According to DFT-r2SCAN, an O atom (neighbours Zn at 2.00 Å (which has 4 O), Zn at 2.01 Å (4 O), Zn at 2.06 Å (4 O), In at 2.06 Å (4 O); 2.26 Å from the defect) at an O vacancy (charge +2; the missing O was bonded to 2 In and 2 Zn; nearest metals Zn at 2.2 Å, In at 2.5 Å, In at 2.6 Å, Zn at 2.7 Å and Zn at 3.1 Å) in amorphous In-Zn oxide (In:Zn = 1:2) (remark: such values missed their lab check; a learned potential made the glass; the sign means little, as η is near 1) has a quadrupole coupling C_Q of ¹⁷O of -1.65 MHz and a field-gradient asymmetry η of 0.86.
At the DFT-r2SCAN level, an O atom (bonded to 3 Ga and 1 Zn; to 2 Ga and 1 Zn without the defect; 2.85 Å from the defect) at an O vacancy (charge 0; the missing O was bonded to 2 Ga and 1 Zn; nearest metals Ga at 1.5 Å, Ga at 1.6 Å, Zn at 2.3 Å, Zn at 3.3 Å and Ga at 3.6 Å) in amorphous Ga-Zn oxide (Ga:Zn = 1:1) (remark: such values missed their lab check; a learned potential made the glass) shows a quadrupole coupling C_Q of ¹⁷O of -3.59 MHz and a field-gradient asymmetry η of 0.67.